{"compound": "Si self-diffusion along the Σ3 (111)[1-10] symmetric tilt grain boundary in diamond-cubic Si", "system": "charge 0", "method": "HSE06", "remark": "not checked against measurements", "formation energy of the Si vacancy [eV]": 4.24, "formation energy of the Si self-interstitial [eV]": 3.73}